DFT results

According to DFT-r2SCAN, Li at the bcc Mo Σ5 (310)[001] symmetric tilt GB (Mo substitutional site, 1.2 Å off the boundary plane, 1 solute/0.78 nm²) (remark: this method missed its lab check) has an impurity segregation energy with respect to the substitutional position in bulk Mo (negative = attractive) of -0.36 eV.